Simulation summary

[r²SCAN] Cu2Sr2O5 in Pbam, -2.4% uniaxial deformation along [100]: N(E) within ~0.4 eV of EF = 0.477 states/eV per atom, strain energy = 3.354 meV per atom, tension-positive uniaxial stress = -3.639 GPa
[HSE06] Ag3RhCa4 in R-3m: N(E) within ~0.2 eV of EF = 0.354 states/eV per atom, GH = 20.01 GPa, Hill Young's modulus EH = 51.99 GPa, C11 = 69.12 GPa, C12 = 32.62 GPa, C13 = 27.00 GPa
[r²SCAN] TaSi6C3Ge4 in R3m: calculated band gap = 0.00 eV
[HSE06+D3(BJ)] Sn2TeO6 in P-31m: calculated lowest direct band-gap energy E_dir = 3.096 eV
[PBEsol] chalcopyrite beryllium silicon nitride: ΔE relative to Pca21 = -110.0 meV per atom
[SevenNet-0 (machine-learned potential)] Sc2NaAsO6 in R3: lowest optical phonon frequency at Γ (imaginary shown as negative) = 132.4 cm⁻¹
[LDA] Hg3S2Se in R3m: mean atomic volume = 25.9 Å3/atom
[HSE06] Mn3Sn2S2 in R-3m: magnetic moment = 1.33 μB/atom